## CsI5Tl4 (001) (space group Immm, no. 71), thickness t = 12.5 Å
GGA-PBEsol results
surface energy: 0.16 J/m²

## CdGeO6Te (space group P312, no. 149), neutral native Cd interstitial (Cd_i), supercell size: 27 atoms
r2SCAN0 results
calculated gap between filled and empty levels: 2.500 eV

## As3Ga6P2Sb (space group Cm, no. 8)
GFN1-xTB (tight binding) results
volume: 25.4 Å³ per atom

## Na5NpO6 (space group C2/m, no. 12), neutral Na vacancy (V_Na) (site 2 of 3), pure-element reservoirs, 36-atom supercell
MACE-MPA-0+D3(BJ) (machine-learned potential) results
formation energy: 3.65 eV

## GeO5SnSr (space group C2/c, no. 15)
HSE results
lattice constant a: 6.941 Å
lattice constant b: 9.301 Å
lattice constant c: 7.343 Å

## Pt4S3Se5, two-dimensional crystal
vdW-DF2 results
remark: doubtful
ionization energy: 5.91 eV

## CoPdGe4 (space group R-3m), Ru substituting for Co, 1 in 4
r²SCAN results
lattice constant a: 4.088 Å
lattice constant c: 20.60 Å
mean distance from the doped site to its 8 nearest neighbours: 2.526 Å
change in volume per atom: 1.567 %

## SiW2 (space group I4/mcm, no. 140), neutral W vacancy (V_W), Si-rich environment, 24 atoms per supercell
MS-PBEl results
remark: doubtful: it includes the strain energy of another functional's geometry
formation energy: 1.79 eV

## Ag3PS4 (space group Pmn21, no. 31), Sn atom occupying an Ag lattice site (Sn_Ag) (site 1 of 2), 1 of 12 replaced
r²SCAN results
lattice constant a: 7.977 Å
lattice constant b: 6.711 Å
lattice constant c: 6.515 Å
mean distance from the doped site to its 4 nearest neighbours: 2.751 Å
change in volume per atom: 1.453 %

## Ca2Ni3CuSi2 (space group P3m1), (11-20) surface, 6.0 Å film
r²SCAN results
calculated band gap: 0.00 eV

## Bi2CoTi4 (space group I4/mcm, no. 140)
HSE results
calculated band gap: 0.00 eV

## AlFe2Si (110) (space group P4/mmm, no. 123), thickness t = 15.7 Å
GGA-PBEsol results
work function: 4.87 eV

## Co2Cu2MoNi8W3 (space group I4/mmm, no. 139)
PET-OMat-S (machine-learned potential) results
bulk modulus: 225 GPa

## Cu8Se (100) (space group I4/mmm, no. 139), thickness t = 11.7 Å
r²SCAN results
surface energy: 1.05 J/m²

## GeTi5 (010) (space group Cmmm, no. 65), thickness t = 12.7 Å
r2SCAN+SOC results
work function: 4.60 eV

## Cu4Zn5 (100) (space group I4/mmm, no. 139), thickness t = 7.9 Å
SCAN+rVV10 results
remark: doubtful
density of states within about 0.2 eV of the Fermi level: 0.240 states/eV per atom